Computed values

- VO2 (No. 2): r²SCAN+U net moment 0.0 μB per atom